Calculated properties

ZrTaW2Si2 (space group Fmm2) | DFT-HSE06 | DOS within ~0.2 eV of EF 0.583 states/eV per atom | Hill-averaged shear modulus GH 110.5 GPa | Hill-averaged Young's modulus 286.2 GPa | Poisson's ratio from the Hill-averaged bulk and shear moduli 0.295 | polycrystalline longitudinal sound velocity 5.563 km s⁻¹ | transverse sound velocity vt of the polycrystalline aggregate 3.002 km s⁻¹
NbBrCl (space group #156), at the lattice parameters of VBrCl | r2SCAN+D3(BJ) (remark: doubtful: a missing or small moment may come from starting with too little spin, or none) | DOS within ~0.2 eV of EF 0.756 states/eV per atom | ⟨vF⟩ 4.153 10⁵ m/s
ZrAuAl₅ (space group #123) | DFT-PBEsol | DOS within ~0.2 eV of EF 0.439 states/eV per atom
Ta₂Si (space group #140), (001) in-plane biaxial strain of +1.5% | DFT-r2SCAN (remark: without LO-TO splitting) | highest-frequency Γ mode without LO–TO splitting 448 cm-1
CdHg₂ZnTe₂S₂ (space group #8) | MACE-MPA-0 (machine-learned potential) | bulk modulus K 40 GPa
FrYTe₂ (space group #194), at the lattice parameters of FrScTe₂ | DFT (LDA) | calculated min. direct gap 1.191 eV
Ga3AlN2As2 (space group R3m), on the lattice of Ga3AlN2P2 | r2SCAN+rVV10 | DOS within ~0.2 eV of EF 0.096 states/eV per atom
NiBiIn₄ (space group #123) | BEEF-vdW | DOS within ~0.2 eV of EF 0.456 states/eV per atom | Hill-averaged shear modulus GH 12.26 GPa | Hill-averaged Young's modulus 33.49 GPa | second-order elastic constant C11 62.22 GPa | second-order elastic constant C12 26.82 GPa | second-order elastic constant C13 30.49 GPa
MgZnTe₂ (space group #115), (100) in-plane biaxial strain of +1.5% | PET-OMat-S (machine-learned potential) | mean atomic volume 32.7 Å3/atom
Hf2RhAu3 (space group P4mm), -0.5% uniaxial strain along [110] | DFT (LDA) | mean atomic volume 17.0 Å3/atom
MgCd₃O₄ (space group #215) | DFT-HSE06 | calculated E_gap 1.85 eV
Mg₂Cd₃Se₂Te₃ (space group #44) | DFT-r2SCAN | heat of formation -0.85 eV per atom
ZrNbMo2Ge2 (space group P4mm) | PET-OMAD-S (machine-learned potential) | mean atomic volume 16.6 Å3/atom
MnPt (space group #51) | DFT-r2SCAN | DOS within ~0.4 eV of EF 0.378 states/eV per atom | largest atomic spin magnetic moment 4.099 μ_B [expt.: MnPt (tetragonal, P4/mmm): ordered moment = 4.3 μB (for Mn, 290 K)]
HfPtAg2 (space group I4/mmm) | DFT-PBEsol | wavenumber of the lowest-lying optical phonon at the Brillouin zone centre (negative if imaginary) 99.05 cm-1 | 300 K lattice-scattering resistivity in the basal plane 23.79 uOhm cm | phonon resistivity ρph parallel to c at room temperature 69.41 uOhm cm | electron-phonon coupling strength λ 0.349 | conduction-electron mean free path at room temperature 8.025 nm
Co₄Ni₅ (space group #139) | EAM (force field) | Hill-averaged shear modulus GH 75.06 GPa | Hill-averaged Young's modulus 197.6 GPa | second-order elastic constant C11 307.0 GPa | second-order elastic constant C12 78.47 GPa | second-order elastic constant C13 152.0 GPa | second-order elastic constant C33 231.6 GPa
MgCdZn4O6 (space group Pmm2) | DFT-PBEsol | heat of formation -1.57 eV per atom
AgGaCl₃Br (space group #1) | DFT (LDA) (remark: doubtful: it includes the strain energy of another functional's geometry) | heat of formation -0.98 eV per atom
Pd9Al2Sn (space group P-3m1) | PET-OMAD-S (machine-learned potential) | bulk modulus K 173 GPa
2H-MoTe₂ (space group #194), +1.5% [1-100] uniaxial strain | rev-vdW-DF2 | E(ε) − E(0) 1.913 meV atom⁻¹ | σ (uniaxial, tension positive) 1.626 GPa
SrGa₄O₇ (space group #15), -0.8% [001] uniaxial strain | DFT-HSE06 | calculated E_gap 4.32 eV
L12 CrPd₃ (space group #221) | DFT-HSE06 (remark: doubtful) | mean atomic volume 15.0 Å3/atom
β-Li₃Sb, under biaxial strain of +3% in the (001) plane, other dimensions fixed | SevenNet-0 (machine-learned potential) | E(ε) − E(0) 6.974 meV atom⁻¹ | mean in-plane stress σ∥ (positive = tensile) 1.898 GPa
ScAlN2 (space group P3m1), -1% biaxial strain in the (11-20) plane | RS-DDH | calculated E_gap 4.61 eV
In₂Al₃P₅ (space group #119) | PET-OMAD-S (machine-learned potential) | Hill-averaged shear modulus GH 35.36 GPa | Hill-averaged Young's modulus 91.74 GPa | second-order elastic constant C11 132.5 GPa | second-order elastic constant C12 35.72 GPa | second-order elastic constant C13 59.16 GPa | second-order elastic constant C33 105.8 GPa
Pb₂Ge₃C (space group #8) | DFT-r2SCAN | mean atomic volume 24.0 Å3/atom
SrPbFeNbO₆ (space group #216) | PET-OMat-S (machine-learned potential) (remark: not the ground state) | bulk modulus K 194 GPa
NaBa2AgBr6 (space group R3), at 2 GPa | r2SCAN+D3(BJ)-ATM (remark: doubtful; without LO-TO splitting) | highest-frequency Γ mode without LO–TO splitting 230 cm-1
Ba₂Au₂Ag₂SnGe₃ (space group #5) | DFT-PBEsol | transverse sound velocity vt of the polycrystalline aggregate 1.952 km s⁻¹ | θD from the mean sound velocity 227.9 K
LaThN₂I (space group #11), at a pressure of 1 GPa | DFT-HSE06 | calculated min. direct gap 3.304 eV
Y₂ZnIn (space group #123) | DFT-r2SCAN | wavenumber of the lowest-lying optical phonon at the Brillouin zone centre (negative if imaginary) 102.7 cm-1
HfTiTa₄ (space group #216) | DFT (LDA) | calculated E_gap 0.00 eV